Formula & Space group & Case & Functional & Remark & Result \\
\hline
monoclinic LiBaB3S6 & Cc & - & DFT (r2SCAN) & - & largest Pockels coefficient 2.04 pm/V; largest n3r 18.2 pm/V; largest n3r over the permittivity along the field 2.68 pm/V \\
orthorhombic strontium niobium oxide SrNb2O4 & Pbcm & at 300 kelvin & DFT (r2SCAN) & - & median speed (heat carriers along the best direction) 2.9 km/s; median lifetime (heat carriers along the best direction) 10 ps \\
CaB6 & Pm-3m & - & r2SCAN + SOC & The undoped crystal's own electrons and holes change the coefficient by 10 μV/K or more up to 10²⁰ per cm³ at 300 K, up to 10²⁰ at 600 K and up to 10²⁰ at 900 K, and the second set's often at heavier doping and lower temperature too. Those values hang on the overlap, and on giving electrons and holes the same relaxation time. r2SCAN can close a real gap. HSE06 gives these bands a gap of 0.37 eV & undoped Seebeck coefficient with scattering by density of states (300 K) -30 μV/K; undoped Seebeck coefficient with scattering by density of states (600 K) -37 μV/K; undoped Seebeck coefficient with scattering by density of states (900 K) -46 μV/K \\
trigonal MgCoTeO6 & P-31c & - & r2SCAN+U & - & mean on site force constant (Mg) 109 N/m; mean on site force constant (Co) 522 N/m; mean on site force constant (Te) 687 N/m; mean on site force constant (O) 253 N/m \\
orthorhombic CsTeF5 & Pnma & hole transport & HSE06 + SOC & The holes are so heavy that they may hop rather than move in bands, which the calculation assumes & highest power factor over relaxation time (300 K) 5.9 ×10¹⁰ W/(m K² s); highest power factor over relaxation time (600 K) 7.3 ×10¹⁰ W/(m K² s); highest power factor over relaxation time (900 K) 8.3 ×10¹⁰ W/(m K² s) \\
Cu4ZrTe4 & I-42m & at 600 K & r2SCAN+rVV10 & - & frequency below which heat is carried in 100 nm grains (50%) 40 cm-1; frequency below which heat is carried in 100 nm grains (90%) 73 cm-1 \\
orthorhombic IOF3 & P212121 & - & r2SCAN+rVV10 and r2SCAN & signs depend on the cell's orientation & piezoelectric stress coefficient (e14) -0.31 C/m²; piezoelectric stress coefficient (e25) -0.16 C/m²; piezoelectric stress coefficient (e36) -0.12 C/m² \\
orthorhombic bismuth copper zirconium sulfide BiCuZrS4 & Imma & - & DFT (r2SCAN) & - & mean longitudinal polar phonon 30 meV \\
orthorhombic intermetallic Y3Ru & Pnma & - & DFT (r2SCAN) & - & plasma energy (a) 1.7 eV; plasma energy (b) 2.0 eV; plasma energy (c) 1.9 eV \\
monoclinic Ti2O2F3 & Cc & - & r2SCAN+U and HSE06 & signs depend on the cell's orientation & piezoelectric strain coefficient (d11) 0.6 pC/N; piezoelectric strain coefficient (d12) 0.4 pC/N; piezoelectric strain coefficient (d13) -1.4 pC/N; piezoelectric strain coefficient (d15) -7.9 pC/N; piezoelectric strain coefficient (d24) -6.1 pC/N; piezoelectric strain coefficient (d26) 7.3 pC/N \\
rhombohedral lithium tantalum niobium oxide Li4Ta3NbO12 & R3 & - & DFT (r2SCAN) & without LO-TO splitting & highest zone-center phonon frequency 911 cm⁻¹ \\
orthorhombic LiY(CN2)2 & Pbcn & n-type carriers & r2SCAN + SOC & - & highest power factor over relaxation time (300 K) 18 ×10¹⁰ W/(m K² s); highest power factor over relaxation time (600 K) 39 ×10¹⁰ W/(m K² s); highest power factor over relaxation time (900 K) 46 ×10¹⁰ W/(m K² s) \\